DFT results

* La2Ni3Si (P-6m2): HSE (remark: doubtful: it includes the strain energy of another functional's geometry) formation energy per atom -0.5 eV/atom
* Cu2ZnBr4 (I-42m, #121): MACE-MPA-0+D3(BJ) (machine-learned potential) lowest optical-branch frequency at the BZ center (negative for an imaginary mode) 47.02 1/cm
* CuSn2 (Fm-3m, #225): WC (remark: doubtful) average DOS within approximately ±0.2 eV of the Fermi level 0.501 states/eV per atom, mean Fermi speed 10.74 10⁵ m/s
* Zr6CoIn2 (P-62m): OFR2 (remark: doubtful: it includes the strain energy of another functional's geometry) formation energy per atom -0.3 eV/atom
* Zr2NbB6 (P6/mmm, #191): GGA-PBEsol (remark: without LO-TO splitting) highest Γ-point phonon frequency 814 1/cm
* HgBeC4N4S4 (I-4, #82): r²SCAN harmonic average of the effective mass of holes over crystal directions 2.910 m_0
* ordered Sn0.25Ge0.625Si0.125 (P3m1, #156), +3% [0001] uniaxial strain, lateral dimensions fixed: GGA-PBEsol lowest optical-branch frequency at the BZ center (negative for an imaginary mode) 41.47 1/cm
* La4Al4SeS (C2/m): SevenNet-l3i5 (machine-learned potential) (remark: without LO-TO splitting) highest Γ-point phonon frequency 373 1/cm
* KAgF6 (R-3m): r²SCAN+D4 (remark: without LO-TO splitting) highest Γ-point phonon frequency 630 1/cm
* Cs3Ta2NbO9 (Cmmm, #65): HSE computed E_gap 2.9 eV
* Ba2SrCaO8 (Immm, #71): WC CBM effective mass 0.64 m_0
* La2Hf2O7 (C2/m, #12): AM05 computed E_gap 4.3 eV [experiment: La2Hf2O7 (Fd-3m): band gap = 5.6 eV (film, photoconductivity)]
* SiF4 (I-43m), at 8 GPa: LDA (remark: without LO-TO splitting) highest Γ-point phonon frequency 978 1/cm
* Pd5In (R32, #155): r²SCAN V/N 16 Å³/atom
* CaMn2O8 (P-3m1, #164): optB86b-vdW+U lowest optical-branch frequency at the BZ center (negative for an imaginary mode) 53.93 1/cm
* As2SeSCl2 (Pm): rVV10 V/N 24 Å³/atom